DFT results

Q: What does HSE06 hybrid DFT give for monoclinic Pd₄AuSn (space group C2/m) (remark: doubtful: it includes the strain energy of another functional's geometry)?
A: The E_f is -0.5 eV atom⁻¹.